An In_Si center in Ag2HgSiS3Se [Cm] (1 of 4 replaced) was studied in PBEsol+D3(BJ), where its calculated widest gap near the Fermi level equals 0.305 eV and its calculated gap between filled and empty levels equals 0.000 eV.